According to LAK ΔSCF on r2SCAN geometries, an In atom (with a share of the trapped electrons; neighbours O at 2.19, 2.23, 2.25, 2.36 and 2.62 Å; nearest metal Zn at 2.95 Å; 1.92 Å from the defect) at an O vacancy (charge 0; the missing O was bonded to 1 In and 3 Zn; nearest metals In at 1.9 Å, Zn at 2.0 Å, Zn at 2.3 Å, Zn at 2.4 Å and In at 2.9 Å) in amorphous In-Zn-O with In:Zn = 1:1 (remark: not checked against measurements; a learned potential made the glass; it may ionize in a larger cell) has an indium 3d core-level binding energy minus its mean value in the film without defects of -0.48 eV.